Computed values

Hf2S3, (010)-cut slab, ≈11 Å thick, S → Te substitution at the outermost S sites by vdW-DF3-opt2 => calculated band gap 0.00 eV
MnRhTe, (110)-cut slab, thickness ≈ 11 Å, indices referred to the ordered cell, Cd substituted for the outermost Mn by DFT-PBEsol => calculated band gap 0.00 eV
MnB4, (010) film, about 11 Å thick, with C for the outermost B by HISS => calculated band gap 0.00 eV
ordered Mg0.2Cd0.8Se [I-4], (100) surface, 9.6 Å thick film by HISS => calculated band gap 1.97 eV
Ba2LaO3, (001)-cut slab, thickness ≈ 12 Å, indices referred to the ordered cell, Sr substituted for the outermost Ba by DFT-HSE06 => calculated band gap 0.00 eV
Ag4Au, (001)-cut slab, thickness ≈ 10 Å, indexed as {100} in the underlying cubic cell by DFT-PBEsol => calculated band gap 0.00 eV
Hf2S4Se2Ta [C2/m], nanosheet, 2 layers thick by SCAN+rVV10 => calculated band gap 0.00 eV
GaNSr [P4/nmm], (100) surface, 5.7 Å thick film by DFT-HSE06 => calculated band gap 0.65 eV
Mg8Bi [I4/mmm], (100) surface, 4.9 Å film by DFT-HSE06 => calculated band gap 0.00 eV
lead pyrotantalate [C2/m] by DFT-HSE06 => calculated band gap 4.13 eV
La3CuO6, (110) film, about 10 Å thick (on the ordered crystal's own axes) by HSEsol => calculated band gap 2.11 eV
BaF6Mo [R-3], (11-20) surface, 15.9 Å thick film by DFT-r2SCAN (remark: doubtful: the gap is so narrow that the bands may be crossed or inverted) => calculated band gap 0.13 eV